Simulation summary

[vdW-DF2] AlMe2(OiPr) adsorbed on bare TiN(100), not dissociated, surface concentration 0.86E14 cm-2: shortest O-Ti bond length between adsorbate and surface = 2.14 Å